Simulation summary

crystal, case, theory, remark, result
Y-substituted polar orthorhombic Hf0.5Zr0.5O2 with Y on 12.5% of cation sites and 3.12% of the O sites vacant to compensate it, "(111) thin film under 0% epitaxial strain, equal biaxial, one Hf14Zr14Y4O62 SQS supercell, single-domain, Cartesian 1 along the longest lattice vector of the polar cell, 3 along +P with fluorite as the zero of polarization", PBEsol, not checked against measurements, elastic constant C11 320 GPa; elastic constant C22 369 GPa; elastic constant C33 372 GPa; elastic constant C23 129 GPa; elastic constant C13 112 GPa; elastic constant C12 138 GPa
wurtzite AlN co-doped with Be (25% of cation sites) and Si (25% of cation sites), "stress-free, Al24Be12Si12N48 SQS supercell, one configuration, monodomain", LDA, not checked against measurements, elastic constant C11 406 GPa; elastic constant C12 130 GPa; elastic constant C13 107 GPa; elastic constant C33 404 GPa; elastic constant C44 124 GPa
wurtzite GaN containing 33.3 at.% indium relative to total cations, "stress-free, Ga32In16N48 SQS supercell, one configuration, monodomain", PBEsol, not checked against measurements, elastic constant C11 288 GPa; elastic constant C12 119 GPa; elastic constant C13 94 GPa; elastic constant C33 313 GPa; elastic constant C44 73 GPa
Ba-substituted polar orthorhombic HfO2 with Ba on 3.12% of cation sites and 1.56% of the O sites vacant to compensate it, "(001) thin film under -1% epitaxial strain, equal biaxial, one Hf31BaO63 SQS supercell, single-domain, Cartesian 1 along the longest lattice vector of the polar cell, 3 along +P with fluorite as the zero of polarization", LDA, not checked against measurements, elastic constant C11 437 GPa; elastic constant C22 382 GPa; elastic constant C33 391 GPa; elastic constant C23 135 GPa; elastic constant C13 139 GPa; elastic constant C12 180 GPa
Pca2₁ HfO2 with La on 12.5% and W on 6.25% of the cation sites, "zero stress, single Hf26La4W2O64 SQS, single domain, axis 1 ∥ long axis, axis 3 ∥ P (fluorite reference)", HSE06, not checked against measurements, elastic constant C11 213 GPa; elastic constant C22 342 GPa; elastic constant C33 332 GPa; elastic constant C23 123 GPa; elastic constant C13 53 GPa; elastic constant C12 102 GPa
polar orthorhombic (Pca21) Hf0.5Zr0.5O2 with Sc on 6.25% of the cation sites and compensating vacancies on 1.56% of the O sites, "stress-free, one quasi-random Hf15Zr15Sc2O63 cell, single domain, axis 1 the long one and 3 along the polarization as counted from fluorite", HSE06, not checked against measurements, elastic constant C11 356 GPa; elastic constant C22 402 GPa; elastic constant C33 403 GPa; elastic constant C23 131 GPa; elastic constant C13 104 GPa; elastic constant C12 137 GPa
polar orthorhombic (Pca21) HfO2 with Si on 6.25% of the cation sites, "zero stress, single Hf30Si2O64 SQS, single domain, axis 1 ∥ long axis, axis 3 ∥ P (fluorite reference)", r²SCAN, not checked against measurements, elastic constant C11 258 GPa; elastic constant C22 392 GPa; elastic constant C33 377 GPa; elastic constant C23 135 GPa; elastic constant C13 61 GPa; elastic constant C12 114 GPa
wurtzite Al0.67Sc0.33N with Zn on 18.8% of the cation sites and compensating vacancies on 6.25% of the N sites, "stress-free, one quasi-random Al23Sc16Zn9N45 cell, single domain", HSE06, not checked against measurements, elastic constant C11 250 GPa; elastic constant C12 132 GPa; elastic constant C13 112 GPa; elastic constant C33 160 GPa; elastic constant C44 85 GPa